At the hybrid DFT (HSE06) level, the (001) surface of Ta5WMo6 (Immm) (13.5 Å film) shows a workfunction of 4.64 eV.
At the DFT (PBEsol) level, the (100) face of SrCd₂Ge₂ (I4/mmm) (6.7 Å thin film) shows a workfunction of 3.95 eV.
According to hybrid DFT (HSE06), the (100) face of LaNiGa₃ (I-4m2) (4.2 Å thin film) has a workfunction of 3.93 eV.
According to DFT (r2SCAN), the (001) surface of Hf2TaNbGe2 (Immm) (7.3 Å film) has a workfunction of 3.22 eV.
According to WC, the (0001) surface of In2Te (P-3m1) (11.0 Å film) (remark: doubtful) has a workfunction of 3.49 eV.
At the DFT (PBEsol) level, the (001) surface of Pt6Ni5P (Immm) (17.2 Å film) shows a workfunction of 5.36 eV.
According to hybrid DFT (HSE06), a (110) thin film of RhCo (≈9-Å-thick layer, film plane {100} in the underlying cubic frame, outermost Co exchanged for Ni) (remark: doubtful) has a workfunction of 4.48 eV.
At the DFT (r2SCAN) level, the (10-10) surface of SrRuGe3 (P63/mmc) (10.6 Å film) shows a workfunction of 3.57 eV.
According to r2SCAN+SOC, the (100) face of LaBiTe (Pnma) (4.0 Å thin film) has a workfunction of 4.09 eV.
At the DFT (PBEsol) level, the (001) face of Sc₂ZnN (Cmcm) (13.3 Å thin film) shows a workfunction of 3.57 eV.
At the DFT (LDA) level, the (010) surface of InGaAl2N4 (C2/m) (7.5 Å film) shows a workfunction of 4.78 eV.
According to DFT (PBEsol), the (100) face of In₃AlSb₄ (C2/m) (21.0 Å thin film) has a workfunction of 4.46 eV.
According to DFT (r2SCAN), the (100) surface of Cu4Zn4Al (I4/mmm) (7.8 Å film) has a workfunction of 4.23 eV.
According to DFT (PBEsol), the (11-20) face of SrCu₂Sn (R-3m) (8.9 Å thin film) has a workfunction of 3.75 eV.
At the DFT (r2SCAN) level, the (10-10) surface of CaHgSn (P63mc) (12.5 Å film) (remark: doubtful) shows a workfunction of 4.14 eV.
At the DFT (PBEsol) level, the (110) face of MnFe₄PtNi₄ (P4mm) (7.2 Å thin film) shows a workfunction of 4.78 eV.
At the hybrid DFT (HSE06) level, the (001) face of TiV₅W₆ (Immm) (6.5 Å thin film) shows a workfunction of 5.05 eV.
At the mBEEF level, the (100) surface of Mg2Pd (I4/mcm) (12.6 Å film) shows a workfunction of 3.48 eV.
According to DFT (LDA), the (110) face of Ag₄Zn₅Al (P4/mmm) (7.9 Å thin film) has a workfunction of 4.60 eV.
According to BEEF-vdW, the (100) face of SrScAs (I4/mmm) (8.7 Å thin film) has a workfunction of 3.28 eV.
According to DFT (PBEsol), the (100) face of YNbSi (I4/mmm) (3.9 Å thin film) has a workfunction of 3.43 eV.
According to optB86b-vdW, a (110) thin film of MgYPt₂ (with a thickness of about 7 Å) has a workfunction of 3.97 eV.
According to DFT (r2SCAN), the (010) face of Ca₃Ir₂Ge₄ (C2/m) (8.6 Å thin film) has a workfunction of 4.02 eV.
According to optB86b-vdW, a (110) film of W2PtPd3 (about 9 Å thick (on the ordered crystal's own axes)) has a workfunction of 5.31 eV.